Calculated properties

Crystal, Space group, Theory, ΘD (elastic) [K]
Pb₃SSeTe, P3m1, GGA-PBEsol, 204.5